1. the reaction RuO(tmm)* → Ru(tmm)* + O* on Ru(0001), tmm: trimethylenemethane: r2SCAN+rVV10//rev-vdW-DF2 (remark: this method puts whole depositions too far uphill) surface reaction energy ΔE, each adsorbate in its own cell -0.25 eV
2. bare Mo(110), reaction [C4H9S]* + HfCl4 → Cl* + [C4H9S]HfCl3* at a full inhibitor layer of butanethiol (bound by BuSH → C4H9S* + ½ H2; 5.9 per nm²), less one molecule per cell,, 1.54 nm² cell: optB88-vdW//r2SCAN+rVV10 (remark: not checked against measurements; the separated products may be too high) E(separated products) − E(separated reactants) 1.16 eV